DFT results

VO in Cmcm, orthorhombic was studied in r²SCAN+U, where its K0 equals 184 GPa. Within DFT (r2SCAN), Mn2SiS4 olivine is found to have a K0 of 61 GPa. HfZnAl2 in P4/mmm, tetragonal was studied in DFT-PBEsol, where its K0 equals 115 GPa. Within r²SCAN+rVV10, Ba6ZrO8 in Fm-3m, cubic is found to have a K0 of 83 GPa. Within r²SCAN+rVV10, K4Ba3Bi7O21 in P4/mmm, tetragonal is found to have a K0 of 125 GPa. AgCdAlTe3 in C2221 was studied in DFT (r2SCAN), where its K0 equals 44 GPa. LaTiTaO6 in P312, trigonal was studied in DFT (r2SCAN), where its K0 equals 150 GPa. Au4Cd3Zn in Pmma, orthorhombic was studied in DFT (r2SCAN), where its K0 equals 111 GPa. Within DFT (r2SCAN), Ho6Ni2Ga in Immm is found to have a K0 of 64 GPa. Within DFT-PBEsol, Sc2SbBr2 in P-3m1 is found to have a K0 of 17 GPa. Within DFT (r2SCAN), Ru4ZnSi3 in P4/nbm, tetragonal is found to have a K0 of 254 GPa. Zr2CoNiGeSb in P2_1/m, monoclinic was studied in DFT (r2SCAN), where its K0 equals 143 GPa. K3SnBi2 in Cmcm, orthorhombic was studied in r²SCAN+rVV10, where its K0 equals 24 GPa. ZnMnO2 in Pmn2_1, orthorhombic was studied in DFT (r2SCAN), where its K0 equals 135 GPa. Within r²SCAN+rVV10, ScBr2Cl in C2/m, monoclinic is found to have a K0 of 21 GPa. Tb3PS2 in Immm, orthorhombic was studied in DFT (r2SCAN), where its K0 equals 97 GPa.